At the r2SCAN+rVV10 level, Ga$_2$Te$_3$ (gallium sesquitelluride) [Imm2, No. 44] shows a distance between the nearest gallium and tellurium atoms of 2.56 Å. According to r2SCAN+U, Rb$_2$NaTiF$_6$ [Immm, No. 71] has a distance between the nearest titanium and fluorine atoms of 1.97 Å, a distance between the nearest sodium and fluorine atoms of 2.27 Å and a distance between the nearest rubidium and fluorine atoms of 2.97 Å. According to r2SCAN+rVV10, Sr$_3$Se$_2$S [P$\bar{3}$m1, No. 164] has a distance between the nearest strontium and sulfur atoms of 3.04 Å and a distance between the nearest strontium and selenium atoms of 3.11 Å. According to r2SCAN+rVV10, michenerite (BiPdTe) has a distance between the nearest palladium and tellurium atoms of 2.75 Å and a distance between the nearest bismuth and palladium atoms of 2.78 Å.